Simulation summary

| Formula | Symmetry | Case | Functional | Result |
|---|---|---|---|---|
| MgOY3 | Pm-3m | on the lattice of MgSc3O | TM | density of states within about 0.2 eV of the Fermi level 0.561 states/eV per atom |
| Li2BaSe2 | I4/mmm | on the lattice of Li2BaTe2 | r2SCAN | computed smallest direct gap 2.370 eV |